Calculated properties

## MgZr5Co6 (Immm)
r²SCAN+SOC results
MAE per unit volume: 0.014 MJ/m³
magnetocrystalline anisotropy (MCA): 0.0028 meV per magnetic atom

## C22H26O4 (P-1)
r²SCAN+rVV10 shifted to the HSE06 gap results
Abbe coefficient: 12

## La2N2S (C2/c)
GW (G0W0@r²SCAN) results
calculated band gap: 1.32 eV

## La2YInO6 (P2_1/c)
DFT-r2SCAN results
hole polaron effective mass: 3.6 mₑ

## BaSr7Ca4 (Cm)
DFT-r2SCAN results
minimum Ca–Ca interatomic distance: 3.98 angstrom
minimum Ba–Ba interatomic distance: 4.04 angstrom

## Y3Mg3PtAu2 (P-62m)
DFT-r2SCAN results
zz component of the Pt electric-field-gradient tensor in its principal axis system: 4.56 ×10²¹ V/m²
quadrupole asymmetry parameter for platinum: 0.00
zz component of the Au electric-field-gradient tensor in its principal axis system: 10.7 ×10²¹ V/m²
quadrupole asymmetry parameter for gold: 0.00
absolute value of eQV_zz/h at the gold nucleus: 141 MHz
highest NQR transition frequency for Au: 70.5 MHz

## CaIr3Ga2 (P6/mmm)
DFT-r2SCAN results
zz component of the Ir electric-field-gradient tensor in its principal axis system: -16.3 ×10²¹ V/m²
quadrupole asymmetry parameter for iridium: 0.33

## Sr3In4Pb (Cmcm), electrons
r²SCAN+SOC results
remark: The undoped crystal's own electrons and holes change the coefficient by 10 μV/K or more up to 10²¹ per cm³ at 300 K, up to 10²¹ at 600 K and up to 10²¹ at 900 K, and the second set's often at heavier doping and lower temperature too. Those values, of which some even have their sign reversed, hang on the overlap, and on giving electrons and holes the same relaxation time. r2SCAN can close a real gap. HSE06 gives these bands no gap
Seebeck coefficient at 900 K and a carrier concentration of 1e+18 cm⁻³: 3 μV/K
Seebeck coefficient at 900 K and a carrier concentration of 1e+19 cm⁻³: 3 μV/K
Seebeck coefficient at 900 K and a carrier concentration of 1e+20 cm⁻³: 1 μV/K

## Mg2ZnS3 (Cc)
DFT-r2SCAN results
root-mean-square displacement of magnesium atoms along a at 298 K: 0.108 angstrom
Mg rms displacement from equilibrium along b, ⟨u_b²⟩^(1/2), at 298 K: 0.108 angstrom
Mg c-axis RMS displacement at 298 K: 0.109 angstrom
root-mean-square displacement of zinc atoms along a at 298 K: 0.108 angstrom
Zn rms displacement from equilibrium along b, ⟨u_b²⟩^(1/2), at 298 K: 0.108 angstrom
Zn c-axis RMS displacement at 298 K: 0.108 angstrom

## In2AlSb3 (I-4m2), H interstitial (H_{i})
DD-RSH-CAM results
charge-state transition level (+/−) referenced to the VBM: 0.43 eV
charge-state transition level (+/−) under the CBM: 0.59 eV

## Hf2CuGe4 (Cmcm)
r²SCAN+SOC results
remark: The undoped crystal's own electrons and holes change the coefficient by 10 μV/K or more up to 10²¹ per cm³ at 300 K, up to 10²¹ at 600 K and up to 10²¹ at 900 K, and the second set's often at heavier doping and lower temperature too. Those values hang on the overlap, and on giving electrons and holes the same relaxation time
undoped thermopower at 300 K with ∇T along b: 3 μV/K
undoped thermopower at 600 K with ∇T along b: 7 μV/K
undoped thermopower at 900 K with ∇T along b: 16 μV/K

## melt-quenched amorphous SiO2, Ni-for-Si substitution (NiSi), mean over sites
DFT-HSE06 results
remark: this method failed its lab check; a learned potential made the glass; HSE06 spreads holes too much in silica; only 1 of 6 sites gave a value
effective correlation energy U_eff at q = 0: 1.55 eV

## Rh2AuZn3 (P4/mmm), 197Au Mössbauer spectrum
DFT-r2SCAN results
Mössbauer quadrupole splitting of gold: -2.03 mm/s
zz component of the Au electric-field-gradient tensor in its principal axis system: -19.2 ×10²¹ V/m²
quadrupole asymmetry parameter for gold: 0.00

## Ba3V2O3S4 (P6_3)
DFT-HSE06 results
calculated band gap: 2.10 eV

## BaYAgS3 (Cmcm)
r²SCAN+SOC results
a-axis Seebeck coefficient α_a (undoped, T = 900 K): -502 μV/K
undoped thermopower at 900 K with ∇T along b: -388 μV/K

## Cs2BiF6 (Fm-3m)
r²SCAN shifted to the HSE06 gap results
ideal solar cell efficiency for a 0.5 μm thick absorber with direct absorption only: 3.4 %

## TiFe4Si2 (P4_2/mnm)
r²SCAN+SOC results
Ti orbital moment for magnetization along the c axis: -0.019 μ_B
Fe orbital moment for magnetization along the c axis: 0.050 μ_B
orbital moment μ_L of Ti for spins parallel to the a axis: -0.017 μ_B
orbital moment μ_L of Fe for spins parallel to the a axis: 0.062 μ_B

## K2Zr(BO3)2 (R-3m), K on the Zr site (KZr), in the growth that favours it most
r²SCAN with HSE06 band edges results
remark: further charges may be stable
E_form (E_F at midgap): 1.30 eV

## Np2VCl8 (C2/m)
r²SCAN+U+rVV10 shifted to the HSE06 gap results
photon energy at which the direct absorption coefficient reaches 10 μm⁻¹: 3.96 eV

## SrLaVO4 (Cc)
DFT-r2SCAN results
Θ_CW: 33 K

## zinc blende AlAs (F-43m), Al interstitial (Al_{i})
DD-RSH-CAM results
charge-state transition level (3+/+) referenced to the VBM: 0.99 eV
charge-state transition level (3+/+) under the CBM: 1.26 eV

## CdIn4As4S (R3m), Gd-for-Cd substitution (GdCd), in the growth that favours it most
r²SCAN+rVV10 with HSE06 band edges results
formation energy at the VBM for charge state +1: 0.88 eV
formation energy at the VBM for charge state 0: 1.35 eV

## WAl5 (P6_322)
HSE06+SOC results
Seebeck coefficient at zero doping and 300 K with 1/τ(E) ∝ DOS(E): 16 μV/K

## Ir2VGa (I4/mmm), 193Ir Mössbauer spectrum
DFT-r2SCAN results
Mössbauer quadrupole splitting of iridium: 1.76 mm/s
zz component of the Ir electric-field-gradient tensor in its principal axis system: 11.4 ×10²¹ V/m²
quadrupole asymmetry parameter for iridium: 0.05